Calculated properties

Ga<sub>4</sub>AlAsSb<sub>4</sub> (Cm, #8) | PET-OMat-S+D3(BJ) (machine-learned potential) | bulk modulus 53 GPa
InPS3Se (P1) | DFT-PBEsol | average ε<sub>∞</sub> 6.463 | orientationally averaged refractive index in the long-wavelength limit 2.542
Y<sub>6</sub>As<sub>2</sub>SbBi<sub>3</sub> (P-1, #2), La at the Y position (next to 3 As and 3 Bi), 1 in every 18 substituted | DFT (r2SCAN) | density of electronic states g(E) within roughly 0.4 eV on either side of the Fermi level 0.136 states/eV per atom
TiPo (P63/mmc), (11-20) surface, 7.4 Å film | DFT-PBEsol | E<sub>surf</sub> 0.72 J m⁻²
GaAlPSb (Cm, #8) | DFT (r2SCAN) | a-axis lattice constant 15.18 Å | length of lattice vector b 4.093 Å | c lattice constant 7.094 Å | theoretical density 4.234 g cm⁻³ | mean nearest-neighbour distance 2.451 Å | conventional unit-cell parameter β 117.4 deg
CoPdGe<sub>2</sub>Si<sub>2</sub> (R3m, #160) | MACE-MPA-0 (machine-learned potential) | lowest zone-centre optic mode frequency (negative when imaginary) 59.20 cm-1
Au<sub>2</sub>CuZn<sub>4</sub>(0001) surface (R-3m, #166), 6.8-Å-thick slab | DFT-PBEsol (remark: doubtful) | density of electronic states g(E) within roughly 0.2 eV on either side of the Fermi level 0.285 states/eV per atom
MnBiS<sub>2</sub>Cl (Pnma, #62), neutral S on the Bi site, simulation box of 40 atoms | DFT-PBEsol (remark: not the ground state) | total spin moment m<sub>s</sub> of the cell 37 Bohr magnetons | maximum site-projected spin moment 4.346 Bohr magnetons
Ge2Sb4S3Te5 (Cm), In substituting for Ge (site 2 of 2), 1 in 6 | hybrid DFT (HSE06) | theoretical ε(lowest unoccupied) − ε(highest occupied) 0.000 eV
Mg<sub>2</sub>ScZn(110) surface (P4mm, #99), 4.4-Å-thick slab | MACE-MPA-0 (machine-learned potential) | E<sub>surf</sub> 0.89 J m⁻²
Sr<sub>2</sub>TaNb<sub>4</sub>O<sub>9</sub> (P4/mmm, #123), C at the O position (next to 2 Ta), 1 in every 18 substituted | DFT (r2SCAN) | density of electronic states g(E) within roughly 0.4 eV on either side of the Fermi level 0.172 states/eV per atom
CrPd<sub>4</sub>(001) surface (I4/m, #87), 7.7-Å-thick slab | MS1 (remark: not the ground state) | density of electronic states g(E) within roughly 0.2 eV on either side of the Fermi level 1.000 states/eV per atom | spin polarization P close to the Fermi level 51.73 % | maximum site-projected spin moment 3.701 Bohr magnetons
Pt<sub>4</sub>Ni (I4/m, #87), neutral interstitial O atom, simulation box of 30 atoms | DFT-PBEsol | density of electronic states g(E) within roughly 0.4 eV on either side of the Fermi level 1.494 states/eV per atom | spin polarization P close to the Fermi level -13.67 % | total spin moment m<sub>s</sub> of the cell 6.068 Bohr magnetons | maximum site-projected spin moment 0.577 Bohr magnetons
MoW<sub>8</sub>Ir<sub>3</sub>Pt<sub>3</sub>Al<sub>9</sub> (P1, #1) | DFT (r2SCAN) | volume 15.1 Å³ per atom
LaFeF<sub>6</sub>(001) surface (Fm-3m, #225), 12.8-Å-thick slab | hybrid DFT (HSE06) | mean nearest-neighbour distance 1.973 Å | film thickness measured between the outermost atomic centers 12.27 Å | shortest interatomic distance d<sub>min</sub> 1.793 Å
B20 nickel monosilicide (P2<sub>1</sub>3, #198), Ru at the Si position, 1 in every 16 substituted | DFT (r2SCAN) | density of electronic states g(E) within roughly 0.4 eV on either side of the Fermi level 0.345 states/eV per atom
HfTaTi<sub>2</sub>Se<sub>8</sub> (Cm, #8) | r²SCAN+D3(BJ) | density of electronic states g(E) within roughly 0.4 eV on either side of the Fermi level 0.379 states/eV per atom
MnFe<sub>6</sub>Pt<sub>2</sub>Ni (P4mm, #99) | DFT-PBEsol (remark: doubtful) | a-axis lattice constant 2.655 Å | c lattice constant 16.87 Å
thortveitite-type manganese(II) pyrophosphate (C2/m, #12), Bi at the Mn position, 1 in every 8 substituted | r²SCAN+rVV10 (remark: not the ground state) | total spin moment m<sub>s</sub> of the cell 36 Bohr magnetons | maximum site-projected spin moment 4.455 Bohr magnetons
Ba<sub>3</sub>Ga<sub>2</sub>Al<sub>3</sub> (P6<sub>3</sub>/mmc, #194), Li at the Ga position, 1 in every 8 substituted | TM (remark: doubtful: it includes the strain energy of another functional's geometry) | substitution energy 1.29 eV
rubidium calcium chloride (RbCaCl<sub>3</sub>) (P4/mbm, #127), (100) facet, 11.0-Å-thick slab | hybrid DFT (HSE06) | theoretical lowest direct bandgap 6.118 eV
MgZn2Al2 (I4/mmm), (100) surface, 9.7 Å film | HSEsol | vacuum work function 4.25 eV
Ge<sub>9</sub>C (Cm, #8), neutral Ge vacancy defect (site 4 of 5), simulation box of 30 atoms | DFT (LDA) | density of electronic states g(E) within roughly 0.4 eV on either side of the Fermi level 0.238 states/eV per atom
InAl<sub>2</sub>Sb<sub>3</sub>(010) surface (Cc, #9), 6.7-Å-thick slab | WC (remark: doubtful: it includes the strain energy of another functional's geometry) | E<sub>surf</sub> 0.56 J m⁻²
Al<sub>2</sub>NP (Pmn2<sub>1</sub>, #31), neutral N vacancy defect, simulation box of 32 atoms | DFT-PBEsol (remark: doubtful: the moment doesn't fit the electron count, so bands are partly filled on this k-mesh) | total spin moment m<sub>s</sub> of the cell 0.630 Bohr magnetons | maximum site-projected spin moment 0.039 Bohr magnetons
Cs<sub>2</sub>LiCdF<sub>6</sub> (Fm-3m, #225) | MS0 | density of electronic states g(E) within roughly 0.4 eV on either side of the Fermi level 0.717 states/eV per atom
Fe<sub>4</sub>CoAl<sub>2</sub>(0001) surface (R-3m, #166), 17.3-Å-thick slab | EAM (force field) | E<sub>surf</sub> 1.95 J m⁻²
L21 HfNi<sub>2</sub>Al(110) surface, 6.4-Å-thick slab | DFT (r2SCAN) (remark: doubtful: it includes the strain energy of another functional's geometry) | E<sub>surf</sub> 1.92 J m⁻²
ZrMnGe, (001) film, about 14 Å thick (on the ordered crystal's own axes), with Ti for the outermost Zr | hybrid DFT (HSE06) | theoretical E<sub>g</sub> 0.00 eV
Pt<sub>3</sub>Ag<sub>2</sub> (P1, #1) | DFT (r2SCAN) | a-axis lattice constant 4.893 Å | length of lattice vector b 4.904 Å | c lattice constant 7.436 Å
CaZn<sub>3</sub>In<sub>4</sub>N<sub>4</sub> (I4mm, #107) | DFT-PBEsol (remark: doubtful) | density of electronic states g(E) within roughly 0.4 eV on either side of the Fermi level 0.419 states/eV per atom
Zr<sub>2</sub>VFe<sub>3</sub> (R-3m, #166), Sc at the Zr position, 1 in every 8 substituted | r²SCAN+rVV10 (remark: doubtful) | density of electronic states g(E) within roughly 0.4 eV on either side of the Fermi level 0.750 states/eV per atom | spin polarization P close to the Fermi level 20.13 % | total spin moment m<sub>s</sub> of the cell 15.11 Bohr magnetons | maximum site-projected spin moment 2.454 Bohr magnetons